Simulation summary

Q: What does ωB97M-V//ωB97X-D3(BJ) give for gaseous NbS2 (name: niobium disulfide)?
A: The Nb 4d character of the vertically ionized orbital is 67 %, the Nb 5s character of the vertically ionized orbital is 22 %, the S 3p character of the vertically ionized orbital is 7 % and the √⟨r²⟩ of the orbital emptied upon vertical ionization is 1.5 angstrom.

Q: What does ωB97M-V//ωB97X-D3(BJ) give for gaseous NbF3 (name: niobium trifluoride) (remark: a ground state's spin is unsure)?
A: The Nb 4d character of the vertically ionized orbital is 80 %, the F 2p character of the vertically ionized orbital is 14 %, the contribution from outside the free atoms' occupied shells to the orbital emptied by vertical ionisation is 6 % and the √⟨r²⟩ of the orbital emptied upon vertical ionization is 1.2 angstrom.

Task: estimate the ωB97M-V//ωB97X-D3(BJ) result for gaseous NbCl2 (name: niobium dichloride).
Answer: Nb 4d character of the vertically ionized orbital 48 %, Nb 5s character of the vertically ionized orbital 42 %, Cl 3p character of the vertically ionized orbital 6 %, contribution from outside the free atoms' occupied shells to the orbital emptied by vertical ionisation 5 % and √⟨r²⟩ of the orbital emptied upon vertical ionization 1.6 angstrom

Q: What does ωB97M-V//ωB97X-D3(BJ) give for gaseous NbI4 (name: niobium tetraiodide)?
A: The Nb 4d character of the vertically ionized orbital is 63 %, the I 5p character of the vertically ionized orbital is 33 % and the √⟨r²⟩ of the orbital emptied upon vertical ionization is 1.9 angstrom.

Q: What does ωB97M-V//ωB97X-D3(BJ) give for gaseous NbOCl2 (name: dichlorooxoniobium)?
A: The Nb 4d character of the vertically ionized orbital is 70 %, the Nb 5s character of the vertically ionized orbital is 17 %, the Cl 3p character of the vertically ionized orbital is 5 %, the contribution from outside the free atoms' occupied shells to the orbital emptied by vertical ionisation is 5 % and the √⟨r²⟩ of the orbital emptied upon vertical ionization is 1.4 angstrom.